GGA-PBE predicts that AlIn2ScO6 (R3, no. 146) (ε = +2% along [0001], all other strain components zero) (remark: doubtful) has a hole effective mass m_h* harmonically averaged over directions of 2.088 m_0.
r²SCAN predicts that Zr3SiO8 (Amm2, no. 38) (remark: doubtful) has a hole effective mass m_h* harmonically averaged over directions of 3.295 m_0.
PBEsol+D3(BJ) gives PbSi5N8 (R-3m) a hole effective mass m_h* harmonically averaged over directions of 0.934 m_0.
r²SCAN gives Ti3Hf3N4O6 (Cm, no. 8) ((001) in-plane biaxial strain of -1.2%) a hole effective mass m_h* harmonically averaged over directions of 1.483 m_0 and an avg. in-plane stress (+ = tension) of -5.247 GPa.